We ran HSE on monoclinic W2TaAlO8 (P2/c) and found that its computed bandgap energy is 1.3 eV. We ran HSE on rhombohedral Ag5Na3Cl8 (R-3m) and found that its computed bandgap energy is 3.0 eV. We ran HSE on La3MgAlTe7 (P63) and found that its computed bandgap energy is 2.0 eV. When orthorhombic HfPu2H6 (Immm) is calculated with HSE, the computed bandgap energy is 0.0 eV. When Nb3Mo (P4/mmm) is calculated with r²SCAN, the computed bandgap energy is 0.0 eV. When monoclinic ZrHfCa2N4 (P2/m) is calculated with HSE, the computed bandgap energy is 1.4 eV. We ran HSE on hexagonal HoCeH2I4 (P-6m2) (remark: 4f levels left out) and found that its computed bandgap energy is 3.3 eV. We ran HSE on monoclinic Ba4MgC4N8F2 (P2_1/c) and found that its computed bandgap energy is 5.0 eV. We ran r2SCAN+rVV10 on hexagonal C3H3Br2Cu2N3 (P6_3mc) and found that its computed bandgap energy is 0.9 eV. We ran HSE on rhombohedral MnZnK2Cl6 (R-3) and found that its computed bandgap energy is 3.8 eV. When monoclinic GaYI4 (C2/m) is calculated with HSE, the computed bandgap energy is 1.8 eV. We ran HSE on CsRb(N3)2 (I422) and found that its computed bandgap energy is 5.5 eV. When tetragonal CdLiFrTe2 (I-4m2) is calculated with HSE, the computed bandgap energy is 2.3 eV. We ran r2SCAN+rVV10 on triclinic C15H9NO4S (P-1) and found that its computed bandgap energy is 2.5 eV. When hexagonal scandium monotelluride (P-6m2) is calculated with HSE, the computed bandgap energy is 0.0 eV. We ran HSE on triclinic Pb2K6O5 (P-1) and found that its computed bandgap energy is 3.1 eV.